## parallel bilayer of Bi2Te3 with its upper layer shifted 1/6 of the cell's long diagonal from AbCaB BcAbC stacking, sites lettered from the bottom, anions in capitals, AbCaB CaBcA is at 1/3
r2SCAN+rVV10 results
remark: not checked against measurements
energy relative to AbCaB CaBcA stacking: 93.40 meV per unit cell
perpendicular distance between facing atomic planes of neighbouring layers: 3.634 angstrom